Calculated properties

[PBEsol] monoclinic CLaO (C2/m), phosphorus on the carbon site (P_C), site fraction 1/8: calculated widest band gap in the vicinity of the Fermi level = 1.424 eV, calculated gap between the highest occupied and lowest unoccupied levels = 0.000 eV
[r²SCAN] tetragonal Ga₂LaPdRh (I-4m2), germanium on the gallium site (Ge_Ga), site fraction 1/10: energy of substitution = -0.11 eV
[r²SCAN] Ba9Ga4 (I4/m), (101) surface, 10.4 Å film: electron work function = 2.26 eV
[MACE-MPA-0+D3(BJ) (machine-learned potential)] monoclinic ordered Mg₀.₄Cd₀.₂Zn₀.₄O (C2), neutral oxygen monovacancy (V_O) (next to 2 Mg and 2 Zn), 30-atom simulation cell, with respect to the elemental phases: formation enthalpy = 5.38 eV
[PET-OMat-S (machine-learned potential)] Hf5TiTe6 (P-62m): bulk modulus B0 = 102 GPa
[PBEsol] orthorhombic Al₅AsSe₂Te₂ (Immm) (remark: doubtful: the cell and its end members may not have kept one structure): enthalpy of mixing ΔH_mix from the Immm end members Al₅AsSe₄ and Al₅AsTe₄ = 19.20 meV atom⁻¹
[PBEsol] In3Al2GaP6 (Cm): volume = 22.7 A^3/atom
[r2SCAN+rVV10] monoclinic Ca₅Se₆Sr (C2/m), chlorine on the selenium site (Cl_Se) (site 1 of 2), site fraction 1/18: calculated widest band gap in the vicinity of the Fermi level = 2.523 eV, calculated gap between the highest occupied and lowest unoccupied levels = 0.000 eV
[r²SCAN] monoclinic O₃SiV (C2/c), (001) facet, film 7.4 angstroms in thickness (remark: not the ground state): EA = 4.07 eV
[r2SCAN+rVV10] Ni2CuAl2 (P3m1), (11-20) surface, 5.9 Å film: calculated bandgap = 0.00 eV
[PET-OMat-S (machine-learned potential)] tetragonal ScTeY (P4/nmm): Voigt–Reuss–Hill shear modulus = 32.30 GPa, polycrystalline Young's modulus (Hill) = 83.76 GPa, elastic stiffness coefficient c11 = 90.98 GPa, elastic stiffness coefficient c12 = 67.16 GPa, elastic stiffness coefficient c13 = 45.78 GPa, elastic stiffness coefficient c33 = 118.3 GPa
[HISS] cubic LuMoO₆Ra₂ (Fm-3m), (110) facet, film 8.9 angstroms in thickness: calculated bandgap = 0.00 eV
[HSE06] YNi4GaAl2 (R-3m), (10-10) surface, 3.5 Å film (remark: doubtful: it includes the strain energy of another functional's geometry): γ_surf = 1.77 J/m^2
[r²SCAN] monoclinic Al₂In₃N₃P₂ (Cm), zinc on the indium site (Zn_In) (site 2 of 3), site fraction 1/9: calculated gap between the highest occupied and lowest unoccupied levels = 0.000 eV
[r²SCAN] cubic CoCr₂Ge (F-43m): net magnetization = 1.75 μ_B/atom
[HSEsol] cubic Ba₂DyS₆Sb (Fm-3m): maximum spin magnetic moment on a single atom = 4.901 μB